Simulation summary

Compound & Space group & Case & Method & Remark & Defect formation energy [eV] \\
\hline
orthorhombic BaAu$_{2}$SiSe$_{4}$ & I222 & neutral Si on the Au site, 32-atom supercell, elemental reference states & HSE06 & doubtful: it includes the strain energy of another functional's geometry & 2.3 \\
tetragonal Mg$_{7}$Al & I4/mmm & neutral Mg interstitial, 40-site supercell, μ_Al at the Al-rich limit & TPSS & doubtful: it includes the strain energy of another functional's geometry & 1.8 \\
Hg2SO4 & P2/c & neutral Hg vacancy, 28-atom cell, from the pure elements & TPSS & doubtful: it includes the strain energy of another functional's geometry & 1.7 \\
tetragonal La$_{7}$Bi$_{3}$N$_{2}$ & I4/mmm & neutral Bi on the La site (site 1 of 3), 24-atom supercell, elemental reference states & N12 & doubtful: it includes the strain energy of another functional's geometry & 0.1 \\
rhombohedral Cd$_{5}$Zn$_{3}$S$_{6}$Te$_{2}$ & R3m & neutral S monovacancy (site 5 of 6), 48-atom supercell, elemental reference states & PBEsol & - & 2.5 \\
trigonal FeNiAs & P31m & neutral H interstitial, 27-atom supercell, elemental reference states & PBEsol & not the ground state & 0.6 \\
hexagonal Ru$_{4}$Rh$_{3}$ & P6$_{3}$/m & neutral Rh monovacancy, 28-site supercell, μ_Ru at the Ru-rich limit & SevenNet-0 (machine-learned potential) & - & 1.6 \\
Pb8S5Se3 & P-1 & neutral S vacancy (site 1 of 3), 32-atom cell, from the pure elements & SOGGA11 & doubtful: it includes the strain energy of another functional's geometry & 1.8 \\
rhombohedral Hf$_{2}$CoNiSi$_{2}$ & R3m & neutral Ni on the Si site (next to 3 Co and 1 Ni), 24-atom supercell, elemental reference states & r2SCAN & - & 2.3 \\
tetragonal La$_{2}$Pd$_{3}$Ga$_{4}$Sn & P-4m2 & neutral H interstitial, 30-atom supercell, elemental reference states & HSE06 & doubtful: it includes the strain energy of another functional's geometry & -0.1 \\
In7AlP8 & Fmm2 & neutral P interstitial, 32-atom cell, from the pure elements & MACE-MPA-0+D3(BJ) (machine-learned potential) & - & 2.5 \\
rhombohedral Hg$_{2}$Zn$_{5}$Te$_{7}$ & R3m & neutral Te monovacancy (site 1 of 7), 42-atom supercell, elemental reference states & PET-MAD-S 1.6 (machine-learned potential) & - & 2.1 \\
trigonal Hf$_{5}$S$_{3}$Se$_{5}$Te$_{2}$ & P3m1 & neutral S on the Se site (site 5 of 5), 45-atom supercell, elemental reference states & PET-MAD-S 1.6 (machine-learned potential) & doubtful: it includes the strain energy of another functional's geometry & -0.4 \\
tetragonal Yb$_{2}$SnGe$_{2}$ & P4/mbm & neutral Sn monovacancy, 30-atom supercell, elemental reference states & PBEsol & - & 1.2 \\
orthorhombic CdHgZn$_{2}$Te$_{4}$ & Amm2 & neutral Te monovacancy (next to 1 Cd, 1 Hg and 2 Zn), 32-atom supercell, elemental reference states & r2SCAN+rVV10 & - & 2.0 \\
orthorhombic NbRuFePt & Pmmm & neutral Ru monovacancy, 32-atom supercell, elemental reference states & r2SCAN & - & 1.9 \\
Pt4InP & P4/mmm & neutral Pt-on-In antisite, 24-atom cell, from the pure elements & TM & doubtful: it includes the strain energy of another functional's geometry & 2.2 \\
rhombohedral BaRhPd$_{2}$Ga$_{4}$ & R-3m & neutral Ga monovacancy (13-fold site), 32-atom supercell, elemental reference states & HSE06 & doubtful: it includes the strain energy of another functional's geometry & 1.6 \\
triclinic GeSi$_{2}$C$_{2}$Sn & P1 & neutral Sn on the Ge site, 24-atom supercell, elemental reference states & PBEsol & - & 1.6 \\
trigonal NbMoCoAl$_{9}$ & P312 & neutral Nb on the Al site (site 1 of 4), 36-atom supercell, elemental reference states & r2SCAN & doubtful & -0.4 \\
NbVI6 & P-31m & neutral Cu interstitial, 24-atom cell, from the pure elements & N12 & doubtful: it includes the strain energy of another functional's geometry & 1.2 \\
trigonal Ta$_{2}$Nb$_{4}$C$_{3}$N$_{3}$ & P-3m1 & neutral Nb monovacancy (site 1 of 2), 48-atom supercell, elemental reference states & r2SCAN+SOC & doubtful: it includes the strain energy of another functional's geometry & 2.6 \\
rhombohedral RbTlS & R3m & neutral H interstitial, 36-atom supercell, elemental reference states & r2SCAN+D3(BJ) & - & 1.5 \\
triclinic Ti$_{7}$VC$_{2}$N$_{6}$ & P1 & neutral Ti monovacancy (site 7 of 7), 32-atom supercell, elemental reference states & LDA & doubtful: it includes the strain energy of another functional's geometry & 6.0 \\